First-principles data

Q: What does hybrid DFT (HSE06) give for the (100) surface of Ga5As3Sb2 (space group I-4m2) (8.3 Å film)?
A: The specific surface energy is 0.57 J/m^2.

Q: What does DFT (LDA) give for the (100) surface of Zr3TiN4 (space group I4/mmm) (11.2 Å film) (remark: doubtful: it includes the strain energy of another functional's geometry)?
A: The specific surface energy is 1.79 J/m^2.

Q: What does PET-OMat-S (machine-learned potential) give for a (110)-oriented RbSb2Se4 surface (space group P-1, triclinic) (film thickness 10.6 Å)?
A: The specific surface energy is 0.13 J/m^2.

Task: estimate the PET-MAD-S 1.6 (machine-learned potential) result for a (110)-oriented BaY4In5 surface (space group P4/mmm, tetragonal) (film thickness 8.0 Å).
Answer: specific surface energy 0.83 J/m^2

Q: What does DFT (r2SCAN) give for a (11-20)-oriented Sr2CN2F2 surface (space group P-3m1, trigonal) (film thickness 4.0 Å)?
A: The specific surface energy is 0.54 J/m^2.

Task: estimate the DFT-PBEsol result for the (101) surface of Sr2BiF2 (space group I4/mmm) (11.6 Å film).
Answer: specific surface energy 0.62 J/m^2

Q: What does HISS give for a (110)-oriented Ra2LuMoO6 surface (space group Fm-3m, cubic) (film thickness 11.8 Å) (remark: doubtful: it includes the strain energy of another functional's geometry)?
A: The specific surface energy is 1.10 J/m^2.

Task: estimate the DFT (r2SCAN) result for the (101) surface of Ti3Bi (space group I4/mcm) (11.8 Å film).
Answer: specific surface energy 1.38 J/m^2

Task: estimate the hybrid DFT (HSE06) result for a (100)-oriented Sr2InSn surface (space group P21/m, monoclinic) (film thickness 12.5 Å) (remark: doubtful: it includes the strain energy of another functional's geometry).
Answer: specific surface energy 0.68 J/m^2

Q: What does hybrid DFT (HSE06) give for a (010)-oriented NbCoB2 surface (space group Pnma, orthorhombic) (film thickness 7.9 Å) (remark: doubtful: it includes the strain energy of another functional's geometry)?
A: The specific surface energy is 3.53 J/m^2.

Q: What does hybrid DFT (HSE06) give for a (11-20)-oriented Ti4C2AsP surface (space group P-6m2, hexagonal) (film thickness 7.8 Å) (remark: doubtful: it includes the strain energy of another functional's geometry)?
A: The specific surface energy is 2.24 J/m^2.

Q: What does HSEsol give for a (101)-oriented Pd5AgZn4 surface (space group P4/mmm, tetragonal) (film thickness 11.4 Å) (remark: doubtful: it includes the strain energy of another functional's geometry)?
A: The specific surface energy is 1.71 J/m^2.

Task: estimate the hybrid DFT (HSE06) result for a (110)-oriented zincblende beryllium polonide surface (film thickness 12.3 Å).
Answer: specific surface energy 0.34 J/m^2

Q: What does DFT (r2SCAN) give for the (101) surface of ScCr2Ga4 (space group I4/mmm) (7.8 Å film) (remark: doubtful: the cells may be in different spin or electronic states, so their differences needn't come from the stated change)?
A: The specific surface energy is 0.84 J/m^2.

Q: What does hybrid DFT (HSE06) give for a (100)-oriented Zr2PtSi2 surface (space group Immm, orthorhombic) (film thickness 3.8 Å) (remark: doubtful: it includes the strain energy of another functional's geometry)?
A: The specific surface energy is 2.35 J/m^2.

Task: estimate the DFT (r2SCAN) result for a (11-20)-oriented In5Te2SeS2 surface (space group R-3m, rhombohedral) (film thickness 4.1 Å).
Answer: specific surface energy 0.15 J/m^2

Task: estimate the MS-B86bl result for a (100)-oriented Y5SiSe5 surface (space group C2/m, monoclinic) (film thickness 18.2 Å) (remark: doubtful: it includes the strain energy of another functional's geometry).
Answer: specific surface energy 1.10 J/m^2

Task: estimate the DFT (LDA) result for the (010) surface of Nb3MoRu2 (space group Cmmm) (13.4 Å film) (remark: doubtful: it includes the strain energy of another functional's geometry).
Answer: specific surface energy 2.65 J/m^2

Q: What does DFT (LDA) give for a (010)-oriented In5Cl3I2 surface (space group C2/m, monoclinic) (film thickness 7.2 Å) (remark: doubtful: it includes the strain energy of another functional's geometry)?
A: The specific surface energy is 0.25 J/m^2.

Task: estimate the hybrid DFT (HSE06) result for a (010)-oriented Sc6As2S surface (space group C2/m, monoclinic) (film thickness 3.7 Å) (remark: doubtful: it includes the strain energy of another functional's geometry).
Answer: specific surface energy 1.32 J/m^2

Q: What does mBEEF give for a (100)-oriented Rb2MgCl2I2 surface (space group I4/mmm, tetragonal) (film thickness 7.6 Å) (remark: doubtful: it includes the strain energy of another functional's geometry)?
A: The specific surface energy is 0.21 J/m^2.

Task: estimate the HISS result for the (010) surface of La2CoPtO6 (space group P21/c) (11.6 Å film) (remark: doubtful: it includes the strain energy of another functional's geometry).
Answer: specific surface energy 1.73 J/m^2

Task: estimate the vdW-DF-cx result for the (10-10) surface of BaTaSe3 (space group P63/mmc) (18.4 Å film) (remark: doubtful: it includes the strain energy of another functional's geometry).
Answer: specific surface energy 0.42 J/m^2

Q: What does DFT (r2SCAN) give for a (100)-oriented Y3GeTe2 surface (space group Immm, orthorhombic) (film thickness 8.4 Å)?
A: The specific surface energy is 1.08 J/m^2.